First-principles data

Compound & Symmetry & System & Theory & Remark & Surface energy [J/m2] \\
\hline
SnNbS2 & R-3m & (0001) surface & r²SCAN+rVV10 & - & 0.20 \\
ZnTiN$_{2}$(211) surface & P2$_{1}$, no. 4 & - & r²SCAN+rVV10 & may be polar & 2.09 \\
KNa$_{11}$BiNb$_{3}$O$_{16}$(20-1) surface & Cm, no. 8 & - & r²SCAN & - & 0.50 \\
Ti$_{3}$IrO(010) surface & Cmcm, no. 63 & - & r²SCAN & - & 2.00 \\
Sr$_{3}$Zr$_{2}$O$_{6}$(011) surface & Cmc2$_{1}$, no. 36 & - & r²SCAN & may be polar & 1.04 \\
MgNi2As2 & I4/mmm & (105) surface, no spin & r²SCAN & - & 0.39 \\
hP12-WB2 & P63/mmc & (10-12) surface & r²SCAN & - & 2.44 \\
Sr$_{6}$Hf$_{4}$Ti$_{5}$O$_{24}$(021) surface & Cm, no. 8 & - & r²SCAN & - & 1.24 \\
BaCuSi(110) surface & C2/m, no. 12 & - & r²SCAN & - & 0.60 \\
Y3CTe & Pm-3m & (110) surface & r²SCAN+rVV10 & perhaps lowered by a distortion & 0.95 \\
Li$_{8}$Th$_{3}$HfTe$_{12}$(26-1) surface & C2, no. 5 & - & r²SCAN & - & 0.34 \\
NiIrP$_{6}$(010) surface & Pmmn, no. 59 & - & r²SCAN & - & 1.10 \\